Computed values

| Formula | Case | Method | Remark | log₁₀ k_ub (s⁻¹), upper bound at T = 300 °C and p(N2) = 100 Pa |
|---|---|---|---|---|
| gas-phase reaction RuCl3 → RuCl2 + Cl | - | a collision-limit estimate on CCSD(T)//PBE0-D3(BJ) with Lindemann falloff | not checked against measurements; the program warned about an electronic state; spin-orbit coupling is treated only roughly | -6.5 |
| gas-phase reaction Al(CH3)ClF → Al(CH3)Cl + F | - | a collision-limit estimate on ωB97M-V//PBE0-D3(BJ) with Lindemann falloff | not checked against measurements | -43.1 |
| the gas-phase reaction iPr-dad → CH3CH(CH3)NCHCHN + CH3CHCH3 | iPr-dad: 1,4-diisopropyl-1,4-diazabutadiene | a collision-limit estimate on PBE0-D3(BJ) with Lindemann falloff | not checked against measurements | -6.8 |
| gas-phase reaction Ti(CH3)2Cp2 → Ti(CH3)Cp2 + CH3 | - | a collision-limit estimate on CCSD(T)//PBE0-D3(BJ) with Lindemann falloff | not checked against measurements | 1.9 |
| gas-phase reaction Al(CH3CH(CH3)O)Cl2 → Al(CH3CH(CH3)O)Cl + Cl | - | a collision-limit estimate on CCSD(T)//PBE0-D3(BJ) with Lindemann falloff | not checked against measurements | -27.3 |
| the gas-phase reaction HI → H + I | - | a collision-limit estimate on r²SCAN-D4//PBE0-D3(BJ) with Lindemann falloff | not checked against measurements | -19.2 |
| gas-phase reaction Ir(cod)Cp → Ir(cod) + Cp | cod: 1,5-cyclooctadiene | a collision-limit estimate on r²SCAN-D4//PBE0-D3(BJ) with Lindemann falloff | not checked against measurements | -20.3 |
| the gas-phase reaction MoH2(EtCp)2 → MoH(EtCp)2 + H | - | a collision-limit estimate on ωB97M-V//PBE0-D3(BJ) with Lindemann falloff | not checked against measurements | -8.3 |